Computed values

DFT (PBEsol) run on V6PtAl (space group Pm-3, No. 200), neutral antisite aluminum on the platinum sublattice, 32-atom host supercell, chemical potentials taken from the elemental phases finished: formation enthalpy = 1.24 eV
DFT (r2SCAN) run on Li3Ta2NbCo3Al3 (space group Imm2, No. 44) finished: Debye temperature from elastic constants = 523.4 K
DFT (LDA) run on CaZn2AlSi (space group Imm2, No. 44), (010) surface, slab thickness = 12.3 Å finished: vacuum work function = 3.92 eV
hybrid DFT (HSE06) run on KNa7O4 (space group Imm2) finished: theoretical bandgap = 2.33 eV
DFT (r2SCAN) run on ordered Cs0.5Li0.5CuBr2 (space group I222, No. 23) finished: harmonic mean of the directional hole effective masses = 1.751 m0
hybrid DFT (HSE06) run on ScNbCo4 (space group F-43m, No. 216), neutral missing scandium atom, 24-atom simulation cell finished: DOS within ~0.4 eV of EF = 0.747 states/eV per atom
DFT (PBEsol) run on IrCoGe2 (space group P4/mmm, No. 123) finished: net magnetization = 0.13 μ_B/atom
DFT (r2SCAN) run on In3P2Sb (space group Cmc21), (110) surface, 12.7 Å film finished: conduction band minimum below the vacuum level = 3.94 eV
DFT (r2SCAN) run on Ba2Pd3As3 (space group Immm, No. 71), strontium-on-barium substitution (next to 8 As and 6 Pd), 1/8 substitution finished: substitution energy = 0.00 eV
DFT (PBEsol) run on EuAuZn2Ge (space group Fmm2, No. 42) finished: lattice parameter a = 5.892 Å, length of lattice vector b = 5.918 Å, c = 11.02 Å, crystal density = 9.544 g cm⁻³, average nearest-neighbour interatomic distance = 2.662 Å, average distance from Eu to its 16 nearest neighbors = 3.335 Å
hybrid DFT (HSE06) run on Ge3Si7C2 (space group P3m1), neutral Si vacancy (site 7 of 7), 48-atom cell, from the pure elements (remark: doubtful: it includes the strain energy of another functional's geometry) finished: formation enthalpy = 3.67 eV
PET-MAD-S 1.6 (machine-learned potential) run on L12 TiPt3 (space group Pm-3m), Be substituting for Pt, 1 in 24 finished: substitution energy = 0.75 eV